First-principles data

| crystal | symmetry | method | birefringence Δn | RI |
|---|---|---|---|---|
| Hf₄SrBa₃O₁₂ | Im3̄m | r²SCAN, of the electrons alone, at long wavelengths | 0.000 | 2.067 |
| Ti₃Mg₂O₈ | Pmn2₁ | r²SCANh, of the electrons alone, at long wavelengths | 0.393 | 2.066 |
| AlBO₃ | C2/c | r²SCAN, of the electrons alone, at long wavelengths | 0.063 | 1.595 |
| n = 2 Ruddlesden–Popper Ti₂Sr₃O₇ | - | r²SCAN, of the electrons alone, at long wavelengths | 0.044 | 2.214 |
| ThLa₃O₅N | P3̄m1 | HSE06, of the electrons alone, at long wavelengths | 0.010 | 2.163 |
| Al₇Si₂P₇ | R3m | r²SCAN, of the electrons alone, at long wavelengths | 0.034 | 2.870 |
| TaCsO₃ | P4mm | r²SCAN, of the electrons alone, at long wavelengths | 0.166 | 1.898 |
| Al₃Li₅B₂Te₁₀ | P1 | B3LYP, of the electrons alone, at long wavelengths | 0.202 | 2.264 |
| TiMn₂O₆ | Pnnm | HSE06, on the structure from r²SCAN+U, of the electrons alone, at long wavelengths | 0.244 | 2.748 |
| AlCuGe₂P₄ | I4̄2m | HSE06+D3, of the electrons alone, at long wavelengths | 0.100 | 3.232 |
| Ca2TeF2 | P-3m1 | r²SCAN, of the electrons alone, at long wavelengths | 0.159 | 1.965 |
| WNdBO₆ | P2₁ | r²SCANh, of the electrons alone, at long wavelengths | 0.063 | 1.915 |